- scandium molybdenum zinc carbide (ScMo2Zn5C2) (space group No. 166): r2SCAN+rVV10 formation energy -0.12 eV per atom